Computed values

Compound, Space group, Theory, Result
CrPt₃Rh₂, "Fddd, No. 70", DFT-r2SCAN, nearest neighbours (Rh–Rh) 2.71 Å; nearest neighbours (Cr–Pt) 2.72 Å; nearest neighbours (Rh–Pt) 2.72 Å
Br₃CaLi, "P2₁/m, No. 11", r²SCAN+rVV10, mean Bader charge (Li) 0.90 e; mean Bader charge (Ca) 1.57 e; mean Bader charge (Br) -0.82 e
CSeZr₂, "R3m, No. 160", DFT-r2SCAN, "electrons per atom (filled shells, Zr 4d) 2.9; band centre from the Fermi level (filled shells, Zr 4d) -3.55 eV; electrons per atom (filled shells, C 2p) 3.3; band centre from the Fermi level (filled shells, C 2p) -3.64 eV; electrons per atom (filled shells, Se 4p) 4.6; band centre from the Fermi level (filled shells, Se 4p) -4.86 eV"
Al₅BaPd₃, "Cmcm, No. 63", DFT-r2SCAN, unscreened plasma energy of free electrons 4.27 eV; least unscreened plasma energy over polarisations 2.61 eV; lowest plasmon 12.75 eV; plasmonic quality −ε1/ε2 at 633 nm 0.85; sunlight absorbed by an opaque piece 35 %; daylight through a 10 nm film 43 %
B₄Ho, "P4/mbm, No. 127", DFT-r2SCAN, "electrons per atom (filled shells, Ho 5d) 1.9; band centre from the Fermi level (filled shells, Ho 5d) -4.19 eV; electrons per atom (filled shells, B 2p) 2.5; band centre from the Fermi level (filled shells, B 2p) -5.42 eV"
Ca₂MgNiSr, "P4/mmm, No. 123", DFT-r2SCAN, mean Bader basin volume (Sr) 30.5 Å³; mean Bader basin volume (Ca) 19.7 Å³; mean Bader basin volume (Mg) 22.1 Å³; mean Bader basin volume (Ni) 60.4 Å³
Al₃BaRh₂, "Cmcm, No. 63", DFT-r2SCAN, interband ε2 (3 eV) 7.2; interband ε2 (5 eV) 6.3
Rb₂H₂P₂O₆·2H₂O, "P2₁/c, No. 14", r²SCAN shifted to the HSE06 gap, onset of direct absorption at 1 per μm 6.97 eV; theoretical onset above band gap 0.29 eV; onset of direct absorption at 10 per μm 7.50 eV; direct absorption at 589 nm 0.00 per μm; efficiency of an ideal solar cell 0.5 μm thick by direct absorption 0.0 %
MgNa₂O₁₂Si₅, "P2/c, No. 13", r²SCAN shifted to the HSE06 gap, refractive index at 589 nm (at 29° from a) 1.63; refractive index at 589 nm (along b) 1.63; refractive index at 589 nm (at 14° from c) 1.64
Sc₃SiTe₂, "C2/m, No. 12", DFT-r2SCAN, resistivity times mean free path along worst axis 32.1 ×10⁻¹⁶ Ω m²
GeHf₂Zr, "Cmcm, No. 63", DFT-r2SCAN, states at the Fermi level per eV per atom of its element (Hf 5d) 0.79; states at the Fermi level per eV per atom of its element (Zr 4d) 0.79; states at the Fermi level per eV per atom of its element (Ge 4s) 0.019; states at the Fermi level per eV per atom of its element (Ge 4p) 0.13
GaIn₂Mg₆, "P6̄2m, No. 189", DFT-r2SCAN, states at the Fermi level 0.30 per eV per atom